Computed values

Calculations on the gas-phase protolysis Ru(Me-amd)2(CO)2 + HN(CH3)2 → Ru(N(CH3)2)(Me-amd)(CO)2 + HMe-amd (HMe-amd: N,N'-dimethylacetamidine, Me-amd: N,N'-dimethylacetamidinate) with ωB97M-V//ωB97X-D3(BJ) (ωB97X-V for some structures) (remark: this method missed its lab check on transition metals' reaction enthalpies) yield an enthalpy of reaction at 298 K of 116.3 kJ mol⁻¹, a ΔG of reaction at 100 °C and 1 bar of 108.5 kJ mol⁻¹, a ΔG of reaction at 200 °C and 1 bar of 104.8 kJ mol⁻¹, a ΔG of reaction at 300 °C and 1 bar of 100.9 kJ mol⁻¹ and a ΔG of reaction at 400 °C and 1 bar of 96.6 kJ mol⁻¹.